orthorhombic Nb<sub>2</sub>B<sub>3</sub>(010) on top of rhombohedral RbHoS<sub>2</sub>(11-20); r²SCAN+rVV10 (remark: this method failed a lab check: work of separation); work of separation: 1.41 J/m²
monolayer BiTeI stacked on monolayer GeBi<sub>2</sub>Te<sub>4</sub>; r²SCAN+rVV10; binding energy: 12.1 meV/Å²; spacing: 3.65 Å; interface dipole: 0.00483 eV
Y on GaAs(001); r²SCAN with HSE06 band edges (remark: this method failed a lab check: a barrier's change between two contacts on one III–V crystal; this method failed a lab check: a barrier's change between two nitrides or other such compounds on Si or Ge); electron barrier: 0.245 eV; hole barrier: 0.981 eV; vs experiment: Y on GaAs: Schottky barrier for electrons = 0.71 eV (film, 1e+16 carriers per cm³, MOCVD-grown GaAs, metal deposited in UHV, I-V)
cubic Au(110) on top of trigonal CaMg<sub>2</sub>N<sub>2</sub>(10-11), fit 3; r²SCAN+rVV10; shortest distance across: 2.13 Å; interface dipole: 2.44 eV